Simulation summary

Within DFT-r2SCAN, Lu in dilute solid solution in Hf5N2 (C2/c) is found to have a solution energy of Lu on the Hf site of 0.32 eV, a heat of solution of lutetium on the hafnium sublattice at the solubility limit of 0.68 eV and a relaxation volume of Lu on the Hf site of 3.4 Å³.

Within DFT-r2SCAN, Tm3Al4 (Immm) is found to have an incompressibility of 75 GPa.

alpha-BaSn(PO4)2 was studied in DFT-r2SCAN, where its G-modulus equals 42 GPa and its modulus of elasticity equals 104 GPa.

Within DFT-HSE06, Zn2SnSiN4 (Pc) is found to have a calculated bandgap of 2.92 eV.

Within DFT-r2SCAN, a neutral O vacancy in SrPbTi2O6 (Amm2) is found to have a change in total supercell magnetisation on introducing a vacancy of 0.00 Bohr magnetons.

Sr15Ge16IrO48 (I-42m) was studied in DFT-r2SCAN, where its incompressibility equals 188 GPa.

ZrTa2B6 (P6/mmm) was studied in DFT-r2SCAN, where its G-modulus equals 221 GPa and its modulus of elasticity equals 529 GPa.

Within DFT-r2SCAN, a (10-1)-oriented X2-Lu2SiO5 surface (C2/c) is found to have an ionization energy of 7.12 eV.

Ca2ScTaO6 (P21/c) was studied in DFT-r2SCAN, where its incompressibility equals 169 GPa.

Within HSEsol, K16LuBi7Cl40 (Cm) is found to have a calculated fundamental gap including spin–orbit effects of 3.63 eV, a crystallographic density D_x of 3.56 g/cm^3 and an energy relative to the most stable decomposition products of 0 meV/atom.

SrCaMgSi2O7 (P21) was studied in r²SCAN+rVV10, where its G-modulus equals 46 GPa and its modulus of elasticity equals 119 GPa.

a (110)-oriented TiW2Re surface (F-43m) was studied in RPBE, where its ΔE_H (RPBE) equals -0.828 eV.

Within DFT-r2SCAN, a (10-12)-oriented Ti8Hg4CN3 surface (P-3m1) is found to have a WF of 3.69 eV.

Within r²SCAN+rVV10, a (001)-oriented AgMg2GaTe4 surface (I-42m) is found to have an E_surf of 0.53 J m⁻².

Within r²SCAN+rVV10, a (10-10)-oriented K3Tl(TeO3)2 surface (P3) (remark: from the mean of two faces 0.4 eV apart; a learned potential puts a cut that couldn't be used 0.05 J/m² lower) is found to have a semi-local DFT ionization potential (IP) of 4.97 eV and a semilocal electron affinity χ = E_vac − E_C of 1.81 eV.

Within DFT-PBEsol, W2Si (Fddd) is found to have a magnetization M of 0.00 μB/atom.